Calculated properties

Zn4Se2STe (space group Pmm2) / PBEsol+D3(BJ) (remark: doubtful: it includes the strain energy of another functional's geometry) / formation energy from the elements -0.6 eV per atom
Y3Sc4N7 (space group C2/m), O substituting for N (next to 3 Sc and 3 Y), 14.3% O / DFT-r2SCAN / cell length a 14.43 Å / lattice parameter b 3.294 Å / c-axis lattice parameter 8.094 Å / doped-site bond distance d_avg, averaged over the 6 nearest neighbours 2.377 Å / atomic volume change ΔΩ/Ω_0 -0.927 %
KLaTi2O6 (space group Amm2), La-site Sc, substituted fraction x = 1/4 / DFT (LDA) / cell length a 7.672 Å / lattice parameter b 5.449 Å / c-axis lattice parameter 5.486 Å / doped-site bond distance d_avg, averaged over the 12 nearest neighbours 2.650 Å / atomic volume change ΔΩ/Ω_0 -0.225 %
NaNbO3 (space group R3c), (11-20) surface, 5.5 Å film / PET-MAD-S 1.6 (machine-learned potential) / surface energy γ 0.9 J m⁻²